Q: What does LDA give for Cs₄ZnAsP (R3m)?
A: The bulk modulus is 17 GPa.

Q: What does r²SCAN give for Nb₂Pt (I4/mcm) (+0.8% (001) biaxial strain) (remark: without LO-TO splitting)?
A: The highest zone-center phonon is 267 cm⁻¹.

Q: What does GGA-PBEsol give for BeCdSe2 (P-4m2) (on the lattice of BeZnSe2)?
A: The lowest optical phonon at the zone centre (negative if imaginary) is 62.37 cm⁻¹, the mean electronic relative permittivity is 7.058, the long-wavelength refractive index (mean over directions) is 2.657 and the birefringence (extraordinary less ordinary index) is 0.020.

Task: estimate the r²SCAN result for GaAlN2 (Cm) (+0.75% uniaxial strain along [100]).
Answer: calculated smallest direct gap 3.439 eV

Q: What does r²SCAN give for CdAl4Sb4Se (R3m)?
A: The lowest optical phonon at the zone centre (negative if imaginary) is 32.76 cm⁻¹.

Q: What does BLYP give for α-SnS (Pnma) (+3% biaxial strain in the (100) plane) (remark: doubtful: it relaxed to a cell whose proportions differ from the given one's by over 8%)?
A: The energy relative to the unstrained cell is 6.024 meV/atom and the mean in-plane stress, positive in tension is 0.994 GPa.

Task: estimate the PET-OMAD-S (machine-learned potential) result for BaSnO3 (Cmcm).
Answer: bulk modulus 124 GPa
In the lab, BaSnO3 (cubic, Pm-3m) shows a bulk modulus of 145.87 GPa (ceramic, 298 K, about 95% dense, derived from measured E and G).

Q: What does GGA-PBEsol give for Y₂PdGa (P4/mmm)?
A: The bulk modulus is 84 GPa.

Q: What does r2SCAN0 give for ordered LaInSe₂.₅S₀.₅ (Cm)?
A: The calculated smallest direct gap is 1.813 eV.

Task: estimate the GGA-PBEsol result for SnSi₅ (Imm2) (-1.5% [001] uniaxial strain).
Answer: lattice constant a 3.978 Å, lattice constant b 11.93 Å, lattice constant c 5.535 Å, density 3.275 g/cm³, mean distance to the nearest neighbour 2.377 Å and shortest distance from Sn to its first shell of neighbours 2.541 Å

Task: estimate the r2SCAN+SOC result for Na2LaBiSe4 (P2/m).
Answer: volume 27.8 Å³ per atom

Task: estimate the PET-OMAD-S (machine-learned potential) result for ordered Ba₀.₅Sr₀.₅Pb₂Te₃ (C2/m) (-3.6% uniaxial deformation along [010], cell otherwise fixed).
Answer: energy relative to the unstrained cell 9.313 meV/atom and uniaxial stress, positive in tension -2.442 GPa